Relaxed structures from a DFT study of Zr on Al's site near the interface of amorphous ZrO2 on amorphous Al2O3

They can include metastable forms and reference structures, such as a clean host or a free molecule. Learned potentials proposed many of the starting structures, and made any amorphous part.

A periodic cell (Al51O158Zr41, charge +1), relaxed in r2SCAN:
250
Lattice="11 0 0 0 11 0 0 0 23.5601" pbc="T T T"
O 0.676 4.516 0.071
Zr 10.99 6.558 0.13
Zr 1.068 9.481 0.329
Zr 4.554 2.281 0.44
O 2.277 0.158 0.501
O 9.579 3.085 0.488
O 3.791 5.366 0.458
O 6.996 7.19 0.589
Zr 8.061 1.81 0.795
O 9.93 8.232 0.962
Zr 7.958 8.898 0.99
Zr 4.408 10.013 0.996
O 1.383 7.597 1.42
O 4.309 7.737 1.392
O 8.501 10.94 1.4
O 0.798 1.916 1.613
O 7.425 4.907 1.601
O 6.226 9.787 1.736
Zr 5.368 5.774 1.898
O 4.301 1.051 1.984
O 4.972 3.671 2.053
Zr 10.954 3.779 2.108
O 10.18 5.797 2.069
O 0.588 9.906 2.272
O 6.931 1.627 2.588
O 3.191 9.824 2.615
Zr 2.025 0.599 2.733
O 1.65 4.264 2.898
Zr 10.615 8.071 2.924
O 8.489 8.915 3.074
Zr 2.947 7.872 3.207
O 3.923 6.1 3.343
Zr 8.302 5.295 3.402
O 6.658 6.61 3.436
Zr 7.391 10.758 3.364
Zr 5.173 2.383 3.625
O 9.528 3.548 3.602
O 1.234 6.902 3.943
O 3.263 1.652 4.077
O 9 0.607 4.321
O 7.006 3.903 4.319
O 9.457 6.902 4.35
O 1.006 0.665 4.469
Zr 2.636 4.853 4.479
O 6.184 9.555 4.511
O 4.426 3.932 4.753
O 0.06 8.954 4.805
Zr 7.534 7.916 4.911
Zr 8.387 2.46 5.072
O 3.449 8.388 5.051
O 6.474 1.488 5.169
O 1.714 3.319 5.525
Zr 10.444 10.733 5.546
O 7.594 5.944 5.823
Zr 0.207 7.074 5.778
O 8.689 9.376 5.801
Zr 2.395 1.348 5.969
O 4.247 0.283 6.084
Zr 5.816 4.816 6.082
O 1.81 5.801 6.162
Zr 4.788 9.319 6.201
O 10.212 1.888 6.281
O 10.296 5.374 6.515
O 4.36 6.074 6.576
O 6.526 8.242 6.674
O 8.076 3.354 6.845
O 1.391 10.767 6.76
O 4.941 3.203 7.181
Zr 0.817 4.072 7.198
Zr 5.796 1.275 7.273
O 1.077 7.944 7.428
O 7.862 0.685 7.481
Zr 8.526 5.287 7.64
O 10.017 10.423 7.623
Zr 7.92 9.482 7.696
O 1.767 2.345 7.825
Zr 2.968 6.85 7.82
O 8.945 7.472 8.018
O 3.766 8.705 8.018
O 5.893 10.283 7.965
Zr 9.528 1.631 8.138
O 6.507 5.105 8.086
Zr 0.828 9.752 8.39
O 3.935 0.898 8.51
O 10.2 3.647 8.566
O 1.671 5.295 8.593
O 6.29 2.22 9.095
Zr 5.174 3.95 9.121
O 0.092 0.858 9.443
O 4.244 5.888 9.501
Zr 2.387 1.598 9.668
O 8.754 5.497 9.698
O 8.594 9.473 9.715
Zr 4.466 10.229 9.663
O 2.207 10.316 9.764
O 3.296 3.475 9.987
Zr 9.509 7.467 10.012
O 0.15 8.665 10.096
O 8.879 2.14 10.233
O 2.413 7.298 10.224
O 5.938 8.505 10.257
Zr 2.236 5.214 10.531
O 6.224 0.042 10.575
Zr 9.808 4.097 10.699
O 3.901 0.872 10.983
Zr 6.935 1.858 10.986
O 0.882 3.702 11.02
O 6.018 3.807 11.033
Zr 4.607 7.202 11.054
O 10.732 5.994 11.226
Zr 10.363 0.732 11.345
Zr 7.37 9.564 11.314
O 3.749 9.037 11.396
Zr 1.674 8.866 11.521
O 1.546 1.247 11.672
O 8.524 7.783 11.71
O 8.354 0.396 12.111
O 3.362 5.818 12.19
O 6.296 6.409 12.231
O 8.455 4.253 12.262
Al 6.71 4.684 12.355
O 10.945 10.144 12.382
Al 3.186 0.673 12.561
O 10.359 2.283 12.62
Zr 1.263 2.845 12.929
O 1.261 7.396 12.936
O 6.559 2.029 13.003
Al 10.88 6.249 12.98
Al 7.609 7.26 13.204
O 7.042 9.027 13.27
O 2.228 10.276 13.327
O 4.654 0.065 13.458
O 0.92 4.816 13.572
O 3.033 2.103 13.7
Al 8.129 1.16 13.782
O 9.202 6.221 13.784
Al 2.83 6.536 13.764
O 3.768 8.064 14.009
O 6.731 4.522 14.131
Al 0.387 10.557 14.105
Al 5.508 1.382 14.266
Al 8.545 4.461 14.351
Al 3.712 9.84 14.367
O 9.593 0.292 14.637
O 8.644 2.675 14.588
O 4.385 5.719 14.667
O 0.836 1.426 14.764
O 6.907 0.406 14.882
Al 6.812 9.639 14.911
O 6.788 7.245 14.955
Al 4.949 7.382 15.192
O 0.382 9.306 15.247
Al 10.191 2.113 15.266
Al 5.387 4.45 15.274
O 2.004 6.276 15.329
O 10.492 4.028 15.49
Al 1.167 4.723 15.472
O 5.14 2.639 15.575
O 5.175 9.345 15.569
O 3.313 0.014 15.711
Al 2.451 1.62 15.716
O 8.222 9.191 15.886
O 2.272 3.457 15.985
O 8.317 5.254 16.117
Al 8.139 7.387 16.184
Al 9.205 10.647 16.437
O 9.887 7.139 16.541
Al 0.066 8.479 16.695
O 9.872 1.446 16.831
Al 10.037 5.329 16.77
O 4.197 7.286 16.844
O 5.713 4.867 17.033
Al 2.467 6.485 17.042
Al 4.31 10.352 17.112
O 0.776 5.4 17.248
Al 5.483 2.354 17.37
O 1.53 7.906 17.54
O 2.544 1.651 17.571
O 7.202 2.92 17.573
Al 7.424 4.742 17.561
O 10.317 9.841 17.622
O 7.964 0.151 17.734
O 5.354 0.674 17.71
O 7.198 7.184 17.691
Al 8.535 1.806 17.842
Al 2.478 3.438 17.845
Al 5.474 7.657 18.022
O 3.109 5.199 18.108
O 5.375 9.35 18.214
O 2.858 10.153 18.211
O 9.646 4.521 18.282
O 4.359 3.174 18.551
Al 4.803 4.972 18.638
Al 6.676 10.46 18.753
Al 2.047 8.81 18.931
O 1.133 3.543 19.047
Al 2.611 0.639 19.174
Al 0.175 5.013 19.211
O 7.543 5.202 19.272
O 5.167 6.585 19.34
Al 10.584 10.489 19.272
O 9.086 2.202 19.416
Al 7.918 7.126 19.427
O 0.794 0.732 19.497
O 7.525 9.031 19.577
O 9.619 7.056 19.661
O 0.562 9.126 19.82
Al 8.771 3.979 19.861
O 1.05 6.309 20.096
O 2.946 8.012 20.181
O 6.617 0.542 20.265
O 2.679 2.034 20.311
Al 0.911 2.317 20.317
O 5.268 4.453 20.435
Al 3.883 3.25 20.549
O 9.401 10.886 20.51
Al 10.938 7.651 20.564
O 3.665 10.699 20.63
Al 8.185 1.363 20.735
O 10.274 4.314 20.764
Al 2.619 6.362 20.971
O 7.799 3.143 21.133
Al 5.692 6.117 21.118
O 7.149 7.115 21.092
O 2.867 4.563 21.29
Al 7.143 8.859 21.282
Al 3.878 8.996 21.339
Al 5.159 0.376 21.398
O 4.954 2.285 21.597
O 5.561 9.462 21.686
Al 6.287 3.509 21.85
O 4.295 6.97 21.861
O 0.382 2.388 22.032
O 0.065 8.094 22.283
Al 9.461 10.649 22.254
O 8.387 1.024 22.484
Al 10.299 3.855 22.532
O 6.37 5.135 22.538
O 8.307 9.329 22.53
O 1.955 6.407 22.687
O 9.346 5.51 22.933
O 3.085 8.915 23.028
O 10.992 10.959 23.023
Al 2.443 4.561 23.083
O 5 0.405 23.192
Al 1.204 1.522 23.436
O 2.686 2.784 23.392
O 6.492 2.741 23.506
Al 3.454 7.098 23.491
Al 7.704 5.68 23.553

A periodic cell (Al51O158Zr41, net moment 1 μB), relaxed in r2SCAN:
250
Lattice="11 0 0 0 11 0 0 0 23.5601" pbc="T T T"
Al 7.706 5.695 0.022
Al 3.257 7.135 0.031
O 0.669 4.513 0.095
Zr 10.993 6.564 0.115
Zr 4.569 2.297 0.423
Zr 1.071 9.464 0.366
O 9.573 3.102 0.493
O 3.701 5.401 0.49
O 2.265 0.158 0.561
O 7.076 7.235 0.599
Zr 8.078 1.811 0.803
O 10.071 8.293 1.013
Zr 8.033 8.93 1.008
Zr 4.45 10.003 1
O 1.632 7.522 1.239
O 4.343 7.773 1.374
O 8.559 10.959 1.428
O 0.804 1.934 1.643
O 7.407 4.941 1.628
O 6.287 9.817 1.718
Zr 5.307 5.822 1.883
O 4.321 1.097 1.979
O 4.967 3.706 2.021
Zr 10.957 3.802 2.123
O 10.214 5.871 2.09
O 0.771 9.731 2.393
O 6.934 1.629 2.592
Zr 2.078 0.607 2.749
O 3.324 9.882 2.666
O 1.602 4.292 2.995
Zr 10.589 7.986 3.034
O 8.488 8.902 3.089
Zr 2.895 7.944 3.2
O 3.865 6.161 3.33
Zr 8.23 5.277 3.449
Zr 7.374 10.765 3.397
O 6.59 6.622 3.452
Zr 5.167 2.434 3.605
O 9.477 3.548 3.564
O 1.214 6.943 3.944
O 3.271 1.666 4.077
O 9.024 0.637 4.28
O 6.954 3.873 4.32
O 9.375 6.889 4.397
O 0.994 0.682 4.453
Zr 2.581 4.989 4.543
O 6.122 9.539 4.49
O 4.38 3.989 4.705
Zr 7.474 7.918 4.899
O 10.958 8.891 4.939
O 6.47 1.446 5.148
Zr 8.379 2.443 5.053
O 3.389 8.428 5.061
Zr 10.437 10.747 5.544
O 1.788 3.361 5.567
O 8.584 9.485 5.726
O 7.539 5.905 5.785
Zr 2.381 1.369 5.959
Zr 10.983 7.056 6.013
O 4.195 0.301 6.078
Zr 5.71 4.864 6.071
Zr 4.73 9.335 6.193
O 10.167 1.875 6.313
O 10.236 5.074 6.273
O 1.664 5.856 6.253
O 4.222 6.077 6.532
O 6.512 8.245 6.677
O 1.332 10.801 6.734
O 7.983 3.274 6.848
O 4.862 3.251 7.181
Zr 0.797 4.051 7.204
Zr 5.739 1.357 7.28
O 7.799 0.748 7.534
Zr 8.523 5.145 7.53
O 1.104 8.025 7.491
O 9.496 7.174 7.631
Zr 7.809 9.661 7.586
O 9.944 10.45 7.639
O 1.73 2.317 7.847
Zr 2.876 6.882 7.887
O 5.836 10.33 7.891
O 6.469 5.118 8.039
O 3.804 8.692 8.048
Zr 9.509 1.635 8.201
Zr 0.801 9.852 8.41
O 3.959 0.945 8.497
O 10.137 3.676 8.547
O 1.615 5.248 8.66
O 6.247 2.29 9.11
Zr 5.144 4.02 9.145
O 8.325 8.96 9.415
O 0.062 0.906 9.489
O 4.224 5.943 9.476
O 8.647 5.539 9.589
Zr 2.43 1.612 9.667
Zr 9.566 7.411 9.707
Zr 4.532 10.222 9.671
O 2.226 10.375 9.717
O 0.054 8.754 10.043
O 3.251 3.514 10.075
O 2.279 7.287 10.162
O 8.858 2.246 10.316
O 6.41 0.047 10.43
O 5.95 8.602 10.376
Zr 2.123 5.234 10.629
Zr 9.761 4.188 10.671
O 4.044 0.845 10.943
Zr 6.875 1.895 11.025
O 6.053 3.906 11.026
Zr 4.629 7.248 11.02
O 10.669 6.049 11.087
O 0.759 3.692 11.159
O 3.681 9.039 11.326
Zr 7.595 9.668 11.284
Zr 10.293 0.812 11.419
Zr 1.607 8.838 11.474
O 1.672 1.234 11.665
O 8.843 7.861 11.76
O 3.396 5.95 12.128
O 8.258 0.565 12.223
O 6.336 6.469 12.192
O 8.515 4.328 12.285
Al 6.752 4.742 12.377
O 10.925 10.211 12.388
Al 3.273 0.521 12.476
Al 10.215 6.97 12.591
O 0.856 7.56 12.802
O 6.353 2.078 13.016
O 10.513 2.182 13.027
Zr 1.469 2.742 13.019
O 7.096 9.098 13.231
Al 7.495 7.343 13.252
O 2.245 10.186 13.301
O 4.671 10.854 13.404
O 3.349 1.975 13.606
O 1.796 4.613 13.643
Al 2.914 6.192 13.838
O 8.994 6.403 13.796
Al 7.862 1.255 13.884
O 3.677 7.939 14.037
Al 0.564 10.464 14.043
O 6.784 4.577 14.137
Al 5.158 1.422 14.209
Al 8.639 4.536 14.378
Al 3.694 9.728 14.373
O 8.586 2.73 14.617
O 9.36 0.267 14.656
O 4.416 5.635 14.726
O 0.934 1.21 14.79
O 6.655 0.465 14.92
Al 10.143 1.887 14.949
Al 6.729 9.697 14.885
O 6.694 7.295 14.962
O 10.472 4.428 15.179
Al 4.881 7.358 15.236
O 0.334 9.319 15.25
Al 5.489 4.422 15.321
Al 1.223 4.698 15.412
O 1.999 6.287 15.386
O 5.12 2.676 15.634
O 5.112 9.294 15.584
O 3.321 10.989 15.728
O 8.117 9.22 15.91
Al 2.3 1.449 15.981
O 2.105 3.299 16.084
O 8.299 5.341 16.12
Al 8.088 7.406 16.177
Al 9.177 10.648 16.406
O 9.852 7.212 16.561
O 9.968 1.557 16.693
Al 10.056 5.418 16.697
Al 0.057 8.503 16.708
O 4.172 7.259 16.898
O 5.768 4.881 17.077
Al 2.431 6.461 17.087
Al 4.342 10.332 17.133
O 0.758 5.394 17.292
Al 5.543 2.341 17.378
O 1.516 7.914 17.543
O 7.257 2.934 17.578
Al 7.497 4.755 17.589
O 10.322 9.888 17.611
O 8.035 0.231 17.733
O 5.391 0.659 17.728
O 2.568 1.586 17.729
O 7.188 7.194 17.719
Al 8.67 1.886 17.771
Al 2.481 3.394 17.899
O 3.12 5.145 18.102
Al 5.467 7.645 18.05
O 9.613 4.512 18.198
O 5.423 9.344 18.223
O 2.892 10.131 18.246
O 4.398 3.149 18.587
Al 4.829 4.957 18.647
Al 6.729 10.486 18.728
Al 2.049 8.795 18.936
O 1.12 3.515 19.068
Al 0.178 5.01 19.148
Al 2.657 0.578 19.302
O 7.567 5.217 19.303
Al 10.592 10.487 19.276
O 9.142 2.214 19.403
O 5.136 6.578 19.372
Al 7.926 7.13 19.436
O 0.826 0.694 19.57
O 7.576 9.056 19.587
O 9.627 7.036 19.659
O 0.554 9.108 19.809
Al 8.789 3.985 19.854
O 1.075 6.303 20.038
O 2.953 8.014 20.187
O 6.646 0.539 20.269
Al 0.925 2.301 20.344
O 2.693 2.027 20.378
O 5.303 4.457 20.464
O 9.422 10.902 20.517
Al 3.921 3.236 20.551
Al 10.953 7.625 20.552
Al 8.214 1.372 20.715
O 3.692 10.682 20.662
O 10.28 4.344 20.753
Al 2.634 6.351 20.947
O 7.823 3.146 21.126
O 7.131 7.134 21.093
Al 5.664 6.141 21.162
O 2.902 4.553 21.276
Al 7.173 8.877 21.288
Al 5.197 0.362 21.411
Al 3.902 8.948 21.376
O 4.994 2.279 21.601
O 5.584 9.462 21.709
Al 6.314 3.527 21.851
O 4.257 6.994 21.913
O 0.372 2.395 22.05
O 0.044 8.088 22.271
Al 9.486 10.669 22.256
O 8.402 1.036 22.483
Al 10.293 3.864 22.528
O 8.348 9.338 22.537
O 6.361 5.153 22.577
O 1.892 6.361 22.601
O 9.345 5.514 22.946
O 3.051 8.952 23.027
Al 2.428 4.559 23.059
O 0.004 10.964 23.059
O 5.011 0.411 23.2
O 2.686 2.783 23.39
Al 1.201 1.529 23.466
O 6.516 2.754 23.509

A periodic cell (Al51O158Zr41, net moment 1 μB), relaxed in r2SCAN:
250
Lattice="11 0 0 0 11 0 0 0 23.5601" pbc="T T T"
Al 7.706 5.709 0.004
Al 3.258 7.141 0.045
O 0.677 4.52 0.114
Zr 10.993 6.575 0.119
Zr 4.577 2.282 0.409
Zr 1.081 9.477 0.383
O 9.584 3.1 0.511
O 3.702 5.408 0.503
O 2.275 0.166 0.574
O 7.079 7.248 0.582
Zr 8.095 1.797 0.807
O 10.081 8.307 1.014
Zr 8.035 8.945 1.013
Zr 4.471 9.997 1.025
O 1.631 7.53 1.261
O 4.352 7.773 1.386
O 8.586 10.95 1.423
O 7.407 4.95 1.607
O 0.831 1.949 1.659
O 6.303 9.829 1.748
Zr 5.317 5.817 1.876
O 4.326 1.088 1.979
O 4.973 3.689 2.003
Zr 10.995 3.816 2.136
O 10.208 5.885 2.094
O 0.767 9.761 2.408
O 6.954 1.601 2.592
O 3.327 9.873 2.684
Zr 2.108 0.619 2.765
Zr 10.598 8.014 3.03
O 1.606 4.307 3.065
O 8.508 8.902 3.09
Zr 2.914 7.933 3.221
O 3.886 6.149 3.336
Zr 8.254 5.299 3.41
O 6.615 6.641 3.427
Zr 7.419 10.752 3.464
Zr 5.201 2.41 3.571
O 9.507 3.587 3.566
O 1.208 6.991 3.972
O 3.321 1.644 4.103
O 9.109 0.696 4.195
O 6.962 3.869 4.253
O 9.39 6.906 4.397
O 1.041 0.723 4.478
O 6.104 9.478 4.471
Zr 2.654 4.973 4.597
O 4.427 3.954 4.686
Zr 7.49 7.913 4.886
Zr 8.402 2.467 5.008
O 10.924 8.92 4.958
O 6.55 1.38 5.127
O 3.41 8.387 5.088
Zr 10.464 10.796 5.502
O 1.879 3.346 5.632
O 8.505 9.643 5.644
O 7.543 5.912 5.746
Zr 2.46 1.349 6.006
Zr 5.775 4.784 6.043
Zr 0.014 7.074 5.991
O 4.273 0.26 6.054
O 1.675 5.843 6.243
Zr 4.774 9.299 6.192
O 10.129 1.916 6.295
O 10.242 5.136 6.304
O 4.223 5.976 6.506
O 7.87 3.352 6.748
O 6.579 8.236 6.694
O 1.391 10.778 6.722
O 4.894 3.184 7.151
Zr 0.789 4.047 7.204
Zr 5.801 1.323 7.26
Zr 8.509 5.178 7.502
O 1.141 7.985 7.486
O 7.862 0.752 7.619
O 9.421 7.327 7.619
Zr 7.876 9.649 7.575
O 9.996 10.443 7.577
O 1.605 2.261 7.869
Zr 2.91 6.814 7.876
O 5.891 10.309 7.902
O 6.462 5.127 8.024
O 3.852 8.628 8.05
Zr 9.595 1.61 8.217
O 3.932 0.909 8.429
Zr 0.826 9.806 8.374
O 10.056 3.682 8.491
O 1.599 5.221 8.651
O 6.261 2.241 9.099
Zr 5.176 3.98 9.112
O 0.037 0.793 9.536
O 8.63 5.606 9.535
O 4.228 5.881 9.466
O 8.448 9.184 9.515
Zr 2.422 1.565 9.648
Zr 4.526 10.204 9.637
Zr 9.549 7.461 9.728
O 2.247 10.33 9.677
O 3.291 3.45 9.931
O 0.114 8.69 10.017
O 2.353 7.23 10.225
O 8.909 2.204 10.298
O 5.965 8.547 10.373
O 6.378 0.02 10.471
Zr 9.722 4.228 10.621
Zr 2.19 5.095 10.636
O 4.029 0.806 10.905
Zr 6.933 1.867 10.995
O 0.66 3.621 10.998
O 6.063 3.862 11.008
Zr 4.555 7.196 11.014
O 10.604 6.062 11.095
O 3.71 9.035 11.316
Zr 7.455 9.558 11.311
Zr 10.441 0.955 11.521
Zr 1.63 8.815 11.464
O 1.689 1.22 11.642
O 8.829 7.887 11.762
O 8.354 0.486 12.134
O 8.502 4.293 12.246
O 3.431 5.928 12.175
O 6.326 6.431 12.196
Al 6.749 4.705 12.367
O 10.94 10.253 12.359
Al 3.28 0.516 12.463
Al 10.195 6.977 12.6
O 0.832 7.584 12.795
Zr 1.656 2.921 12.903
O 6.425 2.024 12.979
O 10.655 2.242 13.063
Al 7.44 7.277 13.311
O 7.033 9.038 13.259
O 2.257 10.175 13.292
O 4.678 10.848 13.406
O 3.436 2.009 13.531
O 1.718 4.736 13.664
Al 7.92 1.203 13.843
O 8.97 6.379 13.788
Al 2.901 6.214 13.871
O 6.791 4.546 14.133
O 3.667 7.944 14.068
Al 0.574 10.422 14.055
Al 5.195 1.426 14.178
Al 8.652 4.508 14.394
Al 3.694 9.736 14.385
O 9.381 0.239 14.623
O 8.641 2.696 14.556
O 4.408 5.633 14.755
O 6.689 0.454 14.895
O 0.912 1.063 14.896
Al 10.207 1.857 14.931
Al 6.718 9.693 14.907
O 6.674 7.257 15.008
O 10.447 4.454 15.211
O 0.309 9.215 15.199
Al 5.495 4.422 15.326
Al 4.862 7.353 15.274
Al 1.197 4.71 15.441
O 2.005 6.293 15.435
O 5.143 2.668 15.619
O 5.111 9.29 15.607
O 3.325 10.986 15.741
O 8.112 9.212 15.913
Al 2.249 1.404 16.022
O 2.076 3.279 16.081
O 8.279 5.329 16.138
Al 8.073 7.401 16.211
Al 9.176 10.655 16.396
O 9.828 7.204 16.599
O 9.928 1.54 16.674
Al 10.036 5.415 16.724
Al 0.051 8.485 16.701
O 4.161 7.264 16.935
O 5.758 4.869 17.09
Al 2.423 6.461 17.124
Al 4.338 10.33 17.148
O 0.743 5.392 17.32
Al 5.535 2.335 17.373
O 7.248 2.922 17.583
Al 7.485 4.738 17.604
O 1.504 7.914 17.562
O 10.34 9.897 17.587
O 8.034 0.211 17.743
O 5.395 0.653 17.727
O 7.172 7.194 17.746
O 2.558 1.581 17.753
Al 8.655 1.872 17.775
Al 2.469 3.388 17.9
O 3.112 5.133 18.117
Al 5.456 7.645 18.083
O 9.604 4.499 18.216
O 5.414 9.344 18.251
O 2.886 10.132 18.26
O 4.391 3.138 18.59
Al 4.821 4.945 18.658
Al 6.731 10.475 18.742
Al 2.04 8.799 18.948
O 1.117 3.509 19.08
Al 0.173 5.004 19.163
Al 2.651 0.576 19.324
O 7.56 5.207 19.315
Al 10.586 10.487 19.266
O 9.137 2.203 19.404
O 5.12 6.565 19.393
Al 7.924 7.116 19.452
O 0.819 0.691 19.584
O 7.578 9.044 19.6
O 9.624 7.016 19.675
O 0.539 9.107 19.81
Al 8.789 3.974 19.861
O 1.072 6.298 20.053
O 2.943 8.017 20.201
O 6.646 0.532 20.278
O 2.686 2.022 20.401
Al 0.919 2.3 20.358
O 5.301 4.442 20.471
O 9.421 10.892 20.515
Al 3.915 3.229 20.562
Al 10.949 7.622 20.557
Al 8.217 1.361 20.72
O 3.689 10.679 20.677
O 10.279 4.329 20.766
Al 2.632 6.353 20.959
O 7.822 3.135 21.13
O 7.127 7.121 21.107
Al 5.656 6.131 21.171
O 2.904 4.555 21.288
Al 7.175 8.865 21.301
Al 5.2 0.349 21.418
Al 3.9 8.945 21.389
O 4.989 2.269 21.613
O 5.585 9.453 21.711
Al 6.316 3.517 21.856
O 4.255 6.994 21.924
O 0.378 2.399 22.069
O 0.045 8.09 22.274
Al 9.5 10.66 22.255
O 8.419 1.03 22.485
Al 10.296 3.862 22.546
O 8.354 9.336 22.54
O 6.353 5.143 22.584
O 1.893 6.366 22.615
O 9.351 5.516 22.948
O 3.056 8.954 23.044
Al 2.434 4.563 23.069
O 0.018 10.965 23.059
O 5.023 0.393 23.207
O 2.694 2.789 23.397
Al 1.211 1.534 23.478
O 6.526 2.737 23.51
